| Compound | Symmetry | System | Theory | Remark | Result |
|---|---|---|---|---|---|
| FrLiHgSe2 | No. 119 | - | r2SCAN meta-GGA | - | volume 29.6 Å³ per atom |
| Pt8Ge(0 0 1) surface | No. 139 | film 5.9 angstroms in thickness | SCAN+rVV10 | doubtful: it includes the strain energy of another functional's geometry | surface energy 2.18 J/m² |
| ZnTa2SO5 | No. 38 | close dopant pair | DFT (PBEsol) | - | interaction energy of the pair (negative for attraction) -0.769 eV |
| TiWN2 | No. 156 | neutral titanium antisite on the tungsten site (site 1 of 2), supercell size: 32 atoms | HSE06 hybrid DFT | - | density of states within about 0.4 eV of the Fermi level 0.419 states/eV per atom |
| InGa4As5 | I-4m2 | neutral As vacancy (site 2 of 3), 30-atom cell, from the pure elements | PET-OMAD-S (machine-learned potential) | - | defect formation energy 2.78 eV |
| Fe2Ni7 | P-31m | (0001) surface, 18.1 Å film | optB88-vdW | - | work function 4.77 eV |
| Fe5Ga | C2/m | - | r2SCAN meta-GGA | - | volume 12.0 Å³ per atom |
| Rb2LiTiCl6 | P-3m1 | - | MACE-MPA-0 (machine-learned potential) | - | lowest optical phonon at the zone centre (negative if imaginary) 32.63 cm⁻¹ |
| CaYCuTe3 | No. 11 | - | PET-OMAD-S+D3(BJ) (machine-learned potential) | - | volume 26.5 Å³ per atom |
| KHBrI | Pm | neutral K interstitial, 48-atom cell | HSE06 hybrid DFT | - | calculated widest gap near the Fermi level 4.415 eV; largest spin moment on one atom 0.020 μB |
| Ni3Te2Se4 | C2/m | - | HSE06 hybrid DFT | doubtful: it includes the strain energy of another functional's geometry | energy of formation -0.24 eV per atom |
| Pb3CdSnTe5(0 1 0) surface | No. 8 | film 4.5 angstroms in thickness | HSE06 hybrid DFT | - | electron affinity 3.60 eV |